First-principles data

We ran mBJ on BiInO3 (space group Pna21) and found that its computed minimum direct band gap is 4.277 eV.
When NbWSe₂Te₂ (space group P3m1) is calculated with PBEsol, the computed E_g is 0.00 eV.
When In₄AlSb₄As (space group Imm2) is calculated with SevenNet-l3i5 (machine-learned potential), the polycrystalline shear modulus in the Voigt-Reuss-Hill approximation is 14.50 GPa, the VRH Young's modulus is 38.86 GPa, the Poisson's ratio (Voigt–Reuss–Hill average) is 0.340, the empirically estimated Vickers hardness is 2.189 GPa, the polycrystalline P-wave velocity is 3.409 km s⁻¹ and the transverse sound velocity v_t of the polycrystalline aggregate is 1.676 km s⁻¹.
We ran BEEF-vdW on C₃BrN (space group P2₁/m) (remark: without LO-TO splitting) and found that its top zone-centre optical mode is 2274 1/cm.
When LuPd (space group Cmcm) (at the lattice parameters of YPd) is calculated with PET-MAD-S 1.6 (machine-learned potential) (remark: without LO-TO splitting), the top zone-centre optical mode is 129 1/cm.
When hcp silver ([0001], [112̄0] shear strain component = +2.25%) is calculated with r2SCAN+SOC, the D(E) averaged from about 0.2 eV below to about 0.2 eV above E_F is 0.267 states/eV per atom, the average Fermi velocity is 14.10 10⁵ m/s, the E_strained − E_unstrained is 0.459 meV/atom and the σ_shear is 0.511 GPa.
We ran PBEsol on AuGaSe2 (space group P42/m) and found that its formation energy is -0.31 eV per atom.
When Li₂Ag₂SeS (space group Pm) is calculated with HSE06 (remark: doubtful: it includes the strain energy of another functional's geometry), the energy relative to the composition-weighted average of LiAgS and LiAgSe in their Pmn21 forms is 3.626 meV/atom.
When Y2CN2O2 (space group P63/mmc) is calculated with HSE06, the computed E_g is 5.11 eV.
When α-yttrium trialuminide is calculated with r2SCAN+SOC (remark: doubtful), the D(E) averaged from about 0.2 eV below to about 0.2 eV above E_F is 0.281 states/eV per atom.
We ran HLE17 on CoW (space group Pm-3m) (on the lattice of CoFe) and found that its magnetic moment is 1.07 μB per atom.
We ran LDA on NbCoPdSi₂ (space group I4̄m2) (remark: doubtful: it includes the strain energy of another functional's geometry) and found that its formation energy is -0.51 eV per atom.
We ran r2SCAN+D3(BJ) on Ba₃SrTe₂Br₄ (space group Pm) and found that its average bond length from Sr to its 6 closest atoms is 3.229 Å and its average bond length from Ba to its 6 closest atoms is 3.359 Å.
We ran r²SCAN on La3YO (space group Pm-3m) (at 0.5 GPa) and found that its computed E_g is 0.00 eV.
We ran r²SCAN on TaV4Mo3 (space group P4/mmm) and found that its ρ is 9.560 g/cc, its average nearest-neighbour interatomic distance is 2.656 Å, its lattice parameter a is 4.349 Å, its c lattice constant is 6.176 Å and its mean bond length between the Ta site and its 8 nearest neighbours is 2.688 Å.
When LaMg2Ag4 (space group I4/mmm) (on the lattice of SrMg2Ag4) is calculated with HSE06, the computed E_g is 0.00 eV.
We ran HSE03 on HfPtS₂Se₂ (space group Cm) (remark: doubtful: the cells may differ in a second way, such as a distortion that only some of them made, so their differences needn't come from the stated change) and found that its computed minimum direct band gap is 1.567 eV.
We ran PBEsol on Mn₅Si (space group Cmmm) (at 6 GPa) and found that its lattice parameter a is 3.855 Å, its unit-cell parameter b is 8.355 Å, its c lattice constant is 3.860 Å, its ρ is 8.089 g/cc, its average nearest-neighbour interatomic distance is 2.373 Å and its d_min(Mn–first shell) is 2.366 Å.
We ran PBEsol on Ir₂PdGa₃ (space group P4/mmm) (remark: without LO-TO splitting) and found that its top zone-centre optical mode is 245 1/cm.
We ran PBEsol on TiTaWAg (space group P4mm) and found that its atomic volume is 16.5 Å^3/atom.
When Lu₄C₂SbAs (space group P6̄m2) is calculated with r²SCAN, the computed E_g is 0.00 eV.
We ran SCAN on BaRuAs (space group P4/nmm) ((001)-plane biaxial strain: +1%) and found that its computed E_g is 0.00 eV.
When LaCuAl₃ (space group I4mm) (at the lattice parameters of LaAuAl₃) is calculated with HSE06, the computed E_g is 0.00 eV.
When La₂TiNbGe₂ (space group P4̄m2) ((001)-plane biaxial strain: -1%) is calculated with HSE06, the computed E_g is 0.00 eV.